Calculated properties

Task: estimate the r2SCAN result for Ge at the (11-21)[1-100] symmetric tilt grain boundary of hcp Ru (one impurity atom per 0.84 nm²) (remark: only its sign was checked against measurements; the host has moments that may be an artifact).
Answer: Rice-Wang change in cleavage work per impurity atom (negative when embrittling), impurity at its minimum-energy site on either cleaved surface -1.83 eV and ΔW_sep per unit area with the solute on its preferred fracture surface, at the most stable site -0.35 J m⁻²